Q: What does PBE give for a (100)-oriented surface of TiPdSi₂ (#31) (5.9 Å slab)?
A: The surface energy is 1.14 J/m2.

Q: What does LDA give for the (11-20) surface of MgTiB4 (P6/mmm) (7.5 Å film)?
A: The surface energy is 3.71 J/m2.